amorphous indium gallium oxide with an atomic In:Ga ratio of 3:1, Ga atom (bonded to 4 O; 3.39 Å from the defect) at an O vacancy holding one H (charge +1; as H on metal; the missing O was bonded to 3 In and 1 Ga; nearest metals Ga at 1.7 Å, In at 2.2 Å, In at 2.5 Å, Ga at 3.3 Å and In at 3.4 Å) by LAK on r2SCAN geometries (remark: such values missed their lab check; a learned potential made the glass) -> quadrupole interaction constant C_Q of the ⁷¹Ga nucleus 20.8 MHz
low-density a-InGaZnO₄ model with ρ = 4.75 g·cm⁻³, Ga atom (bonded to 4 O at 1.82 to 1.98 Å), non-defective cell, melt-quench realization 2 by r²SCAN (remark: such values missed their lab check; a learned potential made the glass) -> quadrupole interaction constant C_Q of the ⁷¹Ga nucleus 26.9 MHz, EFG asymmetry parameter η 0.25
amorphous indium gallium oxide with an atomic In:Ga ratio of 1:1, Ga atom (bonded to 4 O at 1.83 to 1.94 Å), non-defective cell, melt-quench realization 1 by LAK on r2SCAN geometries (remark: such values missed their lab check; a learned potential made the glass) -> quadrupole interaction constant C_Q of the ⁷¹Ga nucleus 12.9 MHz
amorphous Ga2O3, Ga atom (with a share of the trapped electrons; neighbours O at 1.91, 1.93 and 2.07 Å; nearest metal Ga at 2.58 Å; 1.48 Å from the defect) at an O vacancy (charge 0; the missing O was bonded to 3 Ga; nearest metals Ga at 1.5 Å, Ga at 1.7 Å, Ga at 2.2 Å, Ga at 3.3 Å and Ga at 3.5 Å) by r²SCAN (remark: such values missed their lab check; a learned potential made the glass) -> quadrupole interaction constant C_Q of the ⁷¹Ga nucleus -29.2 MHz, EFG asymmetry parameter η 0.77
amorphous 1:4:1 indium-gallium-zinc oxide, Ga atom (bonded to 5 O; to 4 O without the defect; 2.47 Å from the defect) at interstitial H (charge -1; as a hydroxyl; nearest metals Ga at 2.4 Å, Ga at 2.5 Å, In at 2.6 Å, Ga at 2.7 Å and In at 2.9 Å) by LAK on r2SCAN geometries (remark: such values missed their lab check; a learned potential made the glass; metals trap two of the electrons, and in HSE06 such forms are almost never as stable as charge +1; includes a lasting rearrangement of the glass) -> quadrupole interaction constant C_Q of the ⁷¹Ga nucleus -26.3 MHz
amorphous 1:1:2 indium-gallium-zinc oxide, Ga atom (bonded to 4 O at 1.81 to 1.89 Å) (the lower in coupling of 2 such), non-defective cell, melt-quench realization 1 by r2SCAN with semicore states (remark: such values missed their lab check; a learned potential made the glass) -> quadrupole interaction constant C_Q of the ⁷¹Ga nucleus 15.1 MHz
amorphous Ga-Zn oxide (Ga:Zn = 5:1), Ga atom (bonded to 4 O; to 5 O without the defect; 2.18 Å from the defect) at an O vacancy (charge 0; the missing O was bonded to 3 Ga; nearest metals Ga at 1.5 Å, Ga at 1.6 Å, Ga at 2.2 Å, Ga at 3.4 Å and Ga at 3.7 Å) by HSE06 on r2SCAN geometries (remark: such values missed their lab check; a learned potential made the glass) -> quadrupole interaction constant C_Q of the ⁷¹Ga nucleus 23.1 MHz
amorphous 2:3:1 indium-gallium-zinc oxide, Ga atom (bonded to 4 O; 3.46 Å from the defect) at an O vacancy (charge +2; the missing O was bonded to 1 In, 1 Ga and 1 Zn; nearest metals In at 2.8 Å, Zn at 2.9 Å, Ga at 3.1 Å, In at 3.3 Å and Ga at 3.5 Å) by HSE06 on r2SCAN geometries (remark: such values missed their lab check; a learned potential made the glass; includes a lasting rearrangement of the glass) -> quadrupole interaction constant C_Q of the ⁷¹Ga nucleus -11.0 MHz
amorphous In-Ga-Zn oxide (In:Ga:Zn = 1:3:2), Ga atom (bonded to 4 O; 3.27 Å from the defect) at interstitial H (charge -1; as H on metal; nearest metals Ga at 1.5 Å, Zn at 2.6 Å, Ga at 3.0 Å, Ga at 3.0 Å and Ga at 3.1 Å) by r²SCAN (remark: such values missed their lab check; a learned potential made the glass; usually not the lowest form at this charge) -> quadrupole interaction constant C_Q of the ⁷¹Ga nucleus -14.7 MHz, EFG asymmetry parameter η 0.79
amorphous gallium zinc oxide with an atomic Ga:Zn ratio of 2:1, Ga atom (bonded to 4 O; 3.18 Å from the defect) at interstitial H (charge -1; as H on metal; nearest metals Ga at 1.6 Å, Zn at 1.8 Å, Ga at 2.9 Å, Ga at 3.2 Å and Zn at 3.2 Å) by HSE06 on r2SCAN geometries (remark: such values missed their lab check; a learned potential made the glass; usually not the lowest form at this charge; includes a lasting rearrangement of the glass) -> quadrupole interaction constant C_Q of the ⁷¹Ga nucleus 15.9 MHz
amorphous In-Ga-Zn oxide (In:Ga:Zn = 2:2:1), Ga atom (bonded to 4 O at 1.85 to 1.90 Å) (the higher in coupling of 2 such), defect-free, quenched sample 7 by LAK on r2SCAN geometries (remark: such values missed their lab check; a learned potential made the glass) -> quadrupole interaction constant C_Q of the ⁷¹Ga nucleus 13.8 MHz
amorphous indium gallium oxide with an atomic In:Ga ratio of 1:5, Ga atom (bonded to 4 O; 3.33 Å from the defect) (the higher in coupling of 2 such) at an O vacancy (charge +2; the missing O was bonded to 3 Ga; nearest metals Ga at 2.0 Å, Ga at 2.1 Å, Ga at 2.5 Å, In at 3.0 Å and Ga at 3.3 Å) by LAK on r2SCAN geometries (remark: such values missed their lab check; a learned potential made the glass) -> quadrupole interaction constant C_Q of the ⁷¹Ga nucleus 17.1 MHz